DFT results

r2SCAN+rVV10 predicts that Cu8Cd4Sn3RuTe8Se8 [Imm2] has a density of 6.07 g/cm3, a signed distance to the hull of all other phases (positive above) of 93 meV per atom and a cohesive energy of 3.31 eV/atom.

DFT-r2SCAN gives sodium tantalate [R3c] a density of 7.07 g/cm3, a signed distance to the hull of all other phases (positive above) of -53 meV per atom and a cohesive energy of 6.41 eV/atom. As measured, NaTaO3 (perovskite type, Pnma) has a density of 7.119 g/cm³ (X-ray cell volume).

r2SCAN+rVV10 predicts that ordered PbSe0.25S0.75 [R-3m] has a density of 7.75 g/cm3, a signed distance to the hull of all other phases (positive above) of 4 meV per atom and a cohesive energy of 3.71 eV/atom.

r2SCAN+rVV10 gives SrZnOTe [P63mc] a density of 5.32 g/cm3, a signed distance to the hull of all other phases (positive above) of 12 meV per atom and a cohesive energy of 4.06 eV/atom.